Cr2HF (space group P-4m2), under an applied pressure of 3 GPa
functional: GGA-PBE
remark: not the ground state
change in volume: -8.752 %

Sc5C3N (space group P63mc), under an applied pressure of 1.5 GPa
functional: GGA-PBEsol
change in volume: -1.167 %

Al12MoWTi2 (space group I4/mmm), under an applied pressure of 3 GPa
functional: GGA-PBEsol
change in volume: -2.170 %

TiSi2C3 (space group P3m1), under an applied pressure of 20 GPa
functional: GGA-PBEsol
change in volume: -9.129 %

ordered W0.375Mo0.625N (space group P3m1), under an applied pressure of 2 GPa
functional: r²SCAN
change in volume: -0.524 %

ScInAsCl (space group R3m), under an applied pressure of 4 GPa
functional: rev-vdW-DF2
change in volume: -12.30 %

CaSnO3 (space group R-3), at 12 GPa
functional: GGA-PBEsol
change in volume: -7.647 %

ZrAl2PbO6 (space group I-42m), under an applied pressure of 5 GPa
functional: r²SCAN
change in volume: -2.319 %